Calculated properties

| crystal | symmetry | system | functional | remark | result |
|---|---|---|---|---|---|
| beta-gallium sesquioxide | - | strontium dopant on a gallium site, Ga site type: 6 × O at mean 2.00 Å, spin polarization 1 μB at q = +2 and 2 μB at q = +1 | HISS | the same atoms are lower as another defect; the spin is unsure; may be a broken-symmetry spin state; such values missed their lab check | relaxation energy (charge +2, from the geometry of charge +1) 1.23 eV; Huang Rhys factor (charge +2, from the geometry of charge +1) 32; effective phonon energy (charge +2, along the +2/+1 configuration coordinate) 33 meV; relaxation energy (charge +1, from the geometry of charge +2) 1.45 eV; Huang Rhys factor (charge +1, from the geometry of charge +2) 33; effective phonon energy (charge +1, along the +2/+1 configuration coordinate) 39 meV |
| elemental silicon-I | - | cerium on a lattice site | HSE06 hybrid DFT | not converged with the cell's size; a charge may not be stable; not checked against measurements | relaxation energy (hole capture at charge 0) 0.18 eV; lower bound on the Huang Rhys factor (hole capture at charge 0) 6.6; classical barrier to nonradiative capture (hole capture at charge 0) 0.25 eV; emission peak if radiative (hole capture at charge 0) 0.43 eV |
| α-quartz silicon(IV) oxide | - | boron interstitial defect, spin state with total moment 1 μB for defect charge +2 and 0 μB for defect charge +1, metastable form of the defect at charge +2 | r2SCAN meta-GGA | one charge is never the lowest (negative U); from an extrapolated curve; such values missed their lab check | relaxation energy (charge +2, from the geometry of charge +1) 1.66 eV; Huang Rhys factor (charge +2, from the geometry of charge +1) 48 |
| rhombohedral LaAlO3 | R-3c | Fe on Al's site, net spin 5 μB at charge 0 and 4 μB at charge -1 | r2SCAN meta-GGA | such values missed their lab check | relaxation energy (charge 0, from the geometry of charge -1) 0.90 eV; Huang Rhys factor (charge 0, from the geometry of charge -1) 21; effective phonon energy (charge 0, along the 0/-1 configuration coordinate) 35 meV; relaxation energy (charge -1, from the geometry of charge 0) 0.87 eV; Huang Rhys factor (charge -1, from the geometry of charge 0) 20; effective phonon energy (charge -1, along the 0/-1 configuration coordinate) 34 meV |